## NbMnRuIr (space group F-43m, #216), neutral Nb-on-Ru antisite, supercell size: 32 atoms
r²SCAN results
density of states N(E) averaged over approximately E$_F$ ± 0.4 eV: 0.338 states/eV per atom
spin polarization near the Fermi level: 43.66 %
net spin magnetization integrated over the cell: 36.29 μB
maximum local spin moment: 4.021 μB

## Mg$_{11}$YCu (space group C2/m, #12)
MS-PBEl results
remark: doubtful
density of states N(E) averaged over approximately E$_F$ ± 0.4 eV: 0.477 states/eV per atom

## MgY$_2$Pd$_3$Al$_4$ (space group P-4m2, #115)
DFT-LDA results
density of states N(E) averaged over approximately E$_F$ ± 0.4 eV: 0.601 states/eV per atom

## MgPt5P (space group P4/mmm), S substituting for P, 1 in 4
HSE results
density of states N(E) averaged over approximately E$_F$ ± 0.4 eV: 0.271 states/eV per atom

## ordered Mg$_{0.5}$Zn$_{0.5}$Sc (space group P4mm, #99), neutral Mg vacancy, supercell size: 32 atoms
GGA-PBEsol results
density of states N(E) averaged over approximately E$_F$ ± 0.4 eV: 1.073 states/eV per atom

## Hf$_3$Fe$_4$In (space group C2/m, #12)
r²SCAN results
density of states N(E) averaged over approximately E$_F$ ± 0.4 eV: 0.908 states/eV per atom

## CoPt$_4$Ni$_2$Cu (space group P4mm, #99), Pd dopant on a Ni site (site 2 of 2), doped with 12.5% palladium
GGA-PBEsol results
density of states N(E) averaged over approximately E$_F$ ± 0.4 eV: 1.218 states/eV per atom
spin polarization near the Fermi level: -33.45 %
net spin magnetization integrated over the cell: 17.43 μB
maximum local spin moment: 1.954 μB

## La$_3$Au$_3$Zn$_8$ (space group P-1, #2), neutral Au self-interstitial, supercell size: 28 atoms
GGA-PBEsol results
density of states N(E) averaged over approximately E$_F$ ± 0.4 eV: 0.492 states/eV per atom

## bcc V, Ge on a lattice site, substituted fraction x = 1/32
r²SCAN results
density of states N(E) averaged over approximately E$_F$ ± 0.4 eV: 1.466 states/eV per atom

## L1₂-ordered Pt$_3$Ag, As dopant on an Ag site, substituted fraction x = 1/8
optB88-vdW results
density of states N(E) averaged over approximately E$_F$ ± 0.4 eV: 0.847 states/eV per atom

## Ca3Ag4Al7 (space group P-1), neutral Ca vacancy (17-fold site), 28-atom cell
HSE results
density of states N(E) averaged over approximately E$_F$ ± 0.4 eV: 0.301 states/eV per atom

## Ta2Si (space group I4/mcm), In substituting for Si, 12.5% In
r²SCAN results
density of states N(E) averaged over approximately E$_F$ ± 0.4 eV: 0.555 states/eV per atom